Calculated properties

Formula, Space group, System, Functional, Result
Al2C2Mn3Mo, "P3m1, No. 156", "double counting: fixed, bands: r2scan, kelvin: 600", r²SCAN+DMFT at 600 K with a fixed double counting, "proportion of states on the magnetic ions at the poorer edge of the DMFT band gap, defined as 0 if the gap is absent or set by a broad band 0.00 %"
O6TiY3, "Ia-3, No. 206", -, r²SCAN+U, enthalpy of formation -3.7 eV per atom